DFT results

| crystal | method | remark | result |
|---|---|---|---|
| InxAl1−xP (x = 0.9375)/InxGa1−xP (x = 0.3125) heterojunction on Al0.875Ga0.125As(001) | HSE06 + SOC | - | ΔEc (In0.3125Ga0.6875P relative to In0.9375Al0.0625P) 0.318 eV; ΔEv (In0.9375Al0.0625P relative to In0.3125Ga0.6875P) 0.0340 eV; computed band gap of In0.9375Al0.0625P 1.57 eV; computed band gap of In0.3125Ga0.6875P 1.93 eV |
| tetragonal Nb4O5 (100) deposited on tetragonal CuInSe2 (110) | r2SCAN+rVV10 with HSE06 band edges | this method failed a lab check: a barrier's change between two metals on one substrate | φBn -0.116 eV; φBp 0.858 eV |
| GeS monolayer/Td-MoTe2 interface | r2SCAN+rVV10 | - | unrelaxed work of adhesion 0.311 J m-2; interface distance d 3.18 Å; work function Φ of the contact 4.79 eV; E_vac(with sheet) − E_vac(without sheet) 0.0494 eV |
| TiAl3-type NbGa3 (112) deposited on orthorhombic AlInN2 (010) [wurtzite (10-10)] | r2SCAN+rVV10 with HSE06 band edges | this method failed a lab check: a barrier's change between two metals on one substrate | φBn 0.248 eV; φBp 2.27 eV |